Calculated properties

Crystal; Space group; System; Functional; Remark; Result
boron–germanium neutral-atom pair in isolation; -; lowest electronic state found, classical scattering by the repulsive part of the potential, by centre-of-mass energy; scalar-relativistic MP2; not checked against measurements; "σm at 100 eV 2.06 Å²; σm at 300 eV 1.10 Å²; σm at 1000 eV 0.502 Å²; σm at 3000 eV 0.199 Å²"
amorphous indium gallium zinc oxide with an atomic ratio of In:Ga:Zn = 1:3:2; -; "O atom (bonded to 1 In, 1 Ga and 2 Zn; 2.93 Å from the defect) at an O vacancy holding one H (charge +1; as H on metal; the missing O was bonded to 1 In, 1 Ga and 1 Zn; nearest metals Zn at 1.7 Å, Ga at 2.0 Å, In at 2.6 Å, Ga at 3.1 Å and Ga at 3.2 Å)"; DFT-r2SCAN; "such values missed their lab check; a learned potential made the glass"; "¹⁷O C_Q -2.40 MHz; asymmetry ηQ of the quadrupole coupling tensor 0.75"
amorphous InGaZnO4; -; "H atom (neighbours Zn at 1.57 Å (which has 3 O), In at 2.25 Å (6 O); nearest O at 2.48 and 2.67 Å) at an O vacancy holding one H (charge +1; as H on metal; the missing O was bonded to 1 In, 1 Ga and 2 Zn; nearest metals Ga at 2.0 Å, Zn at 2.2 Å, Zn at 2.4 Å, In at 3.0 Å and Ga at 3.1 Å)"; DFT-r2SCAN; "such values missed their lab check, which had only other elements; a learned potential made the glass"; "²H NMR quadrupolar coupling parameter C_Q 0.071 MHz; asymmetry ηQ of the quadrupole coupling tensor 0.10"
a-In-Ga-O (cation ratio In:Ga = 1:5); -; "O atom (bonded to 1 In and 2 Ga; 2.97 Å from the defect) at an O vacancy holding two H (charge +2; as one H on metal and a hydroxyl; the missing O was bonded to 3 Ga; nearest metals Ga at 2.0 Å, Ga at 2.2 Å, Ga at 2.6 Å, Ga at 3.2 Å and Ga at 3.4 Å)"; HSE06 on r2SCAN geometries; "such values missed their lab check; a learned potential made the glass; the sign means little, as η is near 1"; ¹⁷O C_Q 4.49 MHz
an O vacancy near the interface of amorphous Al2O3 on bixbyite In2O3(001); -; 2.4 Å into the bixbyite In2O3 from interface 1, at a site bonded to 4 In; TASK; "one site in one model; the same calculation in HSE06 missed its lab check"; defect effective U parameter centered on charge state +1 -0.74 eV
monoclinic (P21/c) Hf0.5Zr0.5O2 with Nb on 12.5% of cation sites and N on 6.25% of anion sites; -; stress-free, one quasi-random Hf14Zr14Nb4O60N4 cell; DFT-PBEsol; not checked against measurements; mean optical dielectric constant 5.64
an isolated pair of neutral Cr and Kr atoms; -; lowest electronic state found, spin-unrestricted; scalar-relativistic r2SCAN; spin-contaminated, so the true ground state's may differ; net unpaired electron count at an internuclear distance of 0.35 Å 0.00
beta-Si3N4; P63/m; Ge on Si's site next to interstitial O, charge -1, spin 1/2, about C1 symmetry, nucleus: Si with 4 N at 1.71 to 1.74 Å, 2.84 Å from the atom with the most spin; DD-PBE0 on HSE06 geometries; this charge is never the stable one; net unpaired spin inside the atomic Voronoi polyhedron -0.001 electrons
gas-phase dissociative ionization e⁻ + SnCl4(NCMe) → SnCl3(NCMe) + Cl⁺ + 2 e⁻; -; NCMe: acetonitrile; PBE0-D3(BJ)//ωB97X-D3(BJ); not checked against measurements; thermochemical threshold Eth(0 K) 16.34 eV
gallium(III) arsenide; F-43m; coherent (111) twin boundary, a rotation twin, under 3% compressive strain along the plane's normal, counting the work against that constant stress, repeated every 35 Å; DFT-r2SCAN; "not checked against measurements; a shift away from the gap comes only from the repetition"; "computed band-gap shrinkage 0.043 eV; valence band edge shift with respect to the perfect crystal -0.005 eV; conduction band offset relative to the perfect crystal (positive upward) -0.048 eV"
thermal ALD of TaSi2 on Si-terminated TaSi2(10-12) from Ta(CH3)3Cl2, then SiCl4, then H2; -; doses: 10 Pa for 2 s then 100 Pa for 10 s then 100 Pa for 10 s, with 5 s purges; a mean-field microkinetic model on rev-vdW-DF2 (worse than guessing on published processes); "this model missed its lab check; the model has no sink for the precursor's carbon, so any that stays limits growth; saturation is unsure, as dense layers rebuild the surface; etching, with solid C favoured; that may be false, as this functional puts deposition too far uphill; etching may be this functional's error"; "net Si gain per ALD cycle at a substrate temperature of 400 °C -1.5 atoms/nm²; net Ta gain per ALD cycle at a substrate temperature of 400 °C -0.77 atoms/nm²"
clean Cu(111); -; "C atom (bonded to 3 H and C; one of 2 alike) of intact adsorbed iPrOH, coverage 1.14 per nm²"; PBEsol ΔSCF on r2SCAN+rVV10 geometries; the hole is probably overscreened in this small cell; C 1s binding energy (referenced to the Fermi level, calibrated to one measured line) 284.78 eV
bare CoSi2(111), ending in a Si-Co-Si trilayer; -; "C atom (in C3H9Si; bonded to 3 H and Si; one of 3 alike) of reacted SiHMe3 (split into C3H9Si (on Co) and H (on Co and Si)), coverage 0.91 per nm²"; r2SCAN+rVV10; other products may be lower; "length of the C–H bond 1.09 Å; length of the C–Si bond 1.89 Å; height above the topmost non-hydrogen atom of the adsorbate-free surface 2.8 Å"
amorphous TiO2 surface bearing 4.1 OH groups per nm²; -; "tetrakis(dimethylamido)hafnium adsorbed on a full inhibitor layer of pyridine (bound by pyridine + H* → C5H6N*; 1.4 per nm²), 1.46 nm² cell, gas at 10 Pa"; transition-state theory on HSE06-D3(BJ)//r2SCAN+rVV10; "not checked against measurements; one patch of a glass that a learned potential made; the reference layer relaxed to a lower form; with estimated vibrations"; log10(θ) at adsorption-desorption equilibrium for the intact molecule, 250 °C, reactions ignored -1.9
reaction TiCpCl3* + SiCl3* → TiCpCl2* + SiCl4* on Si-terminated TiSi(210) (axes b < c < a); -; -; rev-vdW-DF2; "this method missed its lab check; the top lies below the separated reactants or products"; activation energy Ea (reference: reactants adsorbed separately) 1.09 eV
the reaction AlH(N(CH3)3)* → AlH* + N(CH3)3* on Mo(110); -; -; r2SCAN+rVV10//rev-vdW-DF2; this method puts whole depositions too far uphill; reaction energy with each species adsorbed separately 0.53 eV